At the DFT (r2SCAN) level, strontium in copper at 600 K shows a grain boundary segregation free energy of -1.96 eV, a strongest segregation energy of -2.33 eV and a solute misfit volume of 20.6 Å^3.

At the DFT (r2SCAN) level, iodine in copper at 800 K shows a grain boundary segregation free energy of -1.23 eV, a strongest segregation energy of -1.49 eV and a solute misfit volume of 16.4 Å^3.

According to DFT (r2SCAN), aluminum in copper at 550 K has a grain boundary segregation free energy of -0.135 eV, a strongest segregation energy of -0.232 eV and a solute misfit volume of 2.64 Å^3.

At the DFT (r2SCAN) level, bromine in aluminum at 850 K shows a grain boundary segregation free energy of -1.58 eV, a strongest segregation energy of -1.93 eV and a solute misfit volume of 12.8 Å^3.

At the DFT (r2SCAN) level, Cr in Cu at 600 K shows a grain boundary segregation free energy of -0.309 eV, a strongest segregation energy of -0.399 eV and a solute misfit volume of 3.88 Å^3.